{"compound": "Ba2O6ScTa", "space_group": "P4/mmm, #123", "system": "P4/mmm ordering, 33% unlike pairs", "method": "GGA-PBEsol", "D_calc [g/cm^3]": 7.171, "mean nearest-neighbor separation [Å]": 2.163}
{"compound": "O3PbSb", "space_group": "Pm-3m, #221", "method": "GGA-PBE", "D_calc [g/cm^3]": 8.271, "mean nearest-neighbor separation [Å]": 2.290, "cell parameter a [Å]": 4.230, "average of the 12 shortest interatomic distances from the Pb site [Å]": 2.991}
{"compound": "A15 Cr3Si", "system": "(110) in-plane biaxial strain of +2%", "method": "r²SCAN", "D_calc [g/cm^3]": 6.652, "mean nearest-neighbor separation [Å]": 2.313, "smallest first-neighbour distance of chromium [Å]": 2.244, "maximum first-shell Cr–neighbour separation r_max [Å]": 2.790, "lattice strain perpendicular to the (110) planes [%]": -1.259, "experiment": "unstrained Cr3Si (A15, Pm-3n): density = 6.5 g/cm³"}
{"compound": "ordered In0.5Ga0.5N", "space_group": "P4/mmm, #123", "method": "GGA-PBEsol", "D_calc [g/cm^3]": 7.883, "mean nearest-neighbor separation [Å]": 2.234, "cell parameter a [Å]": 3.166, "unit cell dimension c [Å]": 4.468, "average of the 6 shortest interatomic distances from the Ga site [Å]": 2.237}
{"compound": "CoTe2", "space_group": "P-3m1", "method": "rev-vdW-DF2", "D_calc [g/cm^3]": 7.753, "mean nearest-neighbor separation [Å]": 2.545, "cell parameter a [Å]": 3.757, "unit cell dimension c [Å]": 5.505, "average of the 6 shortest interatomic distances from the Co site [Å]": 2.545, "experiment": "a = 3.784, c = 5.403 Å (CdI2 type); CoTe2 (marcasite, Pnnm): density = 8 g/cm³ (from X-ray cell)"}
{"compound": "Ir2NiRhAl8", "space_group": "C222", "method": "GGA-PBEsol", "D_calc [g/cm^3]": 6.825, "mean nearest-neighbor separation [Å]": 2.526, "cell parameter a [Å]": 5.356, "unit-cell edge length b [Å]": 8.334, "unit cell dimension c [Å]": 8.305, "average of the 10 shortest interatomic distances from the Rh site [Å]": 2.577}
{"compound": "AlLiSi", "space_group": "P4/nmm, #129", "method": "GGA-PBEsol", "D_calc [g/cm^3]": 1.967, "mean nearest-neighbor separation [Å]": 2.579, "cell parameter a [Å]": 3.978, "unit cell dimension c [Å]": 6.616, "average of the 13 shortest interatomic distances from the Li site [Å]": 3.095}
{"compound": "chalcopyrite MgP2Si", "method": "GGA-PBEsol", "D_calc [g/cm^3]": 2.292, "mean nearest-neighbor separation [Å]": 2.322, "cell parameter a [Å]": 5.735, "unit cell dimension c [Å]": 10.07, "average of the 2 shortest interatomic distances from the P site [Å]": 2.248, "experiment": "density = 2.3 g/cm³ (chalcopyrite, 298 K, X-ray), a = 5.718 Å (chalcopyrite, 298 K)"}